{"formula": "HgCdZn2TeSe3", "sg": "#6", "xc": "r²SCAN", "remark": "doubtful: the gap is so narrow that the bands may be inverted", "mh* (harmonic average over directions) [m0]": 0.126}
{"formula": "CaZrSO6", "sg": "#149", "xc": "BEEF-vdW", "elastic constant C33 [GPa]": 118.2, "elastic constant C44 [GPa]": 33.80, "Poisson's ratio (Voigt–Reuss–Hill average)": 0.301, "longitudinal sound speed in the polycrystalline material [km s⁻¹]": 6.625, "polycrystalline transverse sound velocity [km s⁻¹]": 3.534, "θD from elastic constants [K]": 506.2}
{"formula": "Hf2Te", "sg": "#63", "xc": "GGA-PBEsol", "E_form [eV per atom]": -0.4}
{"formula": "Mg3ZnSTeSe2", "sg": "Amm2", "xc": "vdW-DF2", "remark": "without LO-TO splitting", "highest optical phonon frequency at Γ [cm^-1]": 307}